Task: estimate the RPBE+D4 result for Al diffusion along the coincidence interface of Cu(111) with two sheets of graphene (cell matching 12:13, misorientation 16.1°, strain on graphene -1.5%/-1.5%) (remark: the same calculation in r2SCAN missed its lab check; an idealized interface).
Answer: E_m of the substitutional Al–Cu vacancy pair along [-101] 0.73 eV and E_m of the substitutional Al–Cu vacancy pair along [1-21] 0.73 eV